Computed values

[DFT (r2SCAN)] Sc2Rh5GaB2 [P4/mbm], C substituting for B, 1 in 8: lattice constant a = 9.233 Å, lattice constant c = 3.071 Å, mean distance from the doped site to its 6 nearest neighbours = 2.171 Å, change in volume per atom = -0.162 %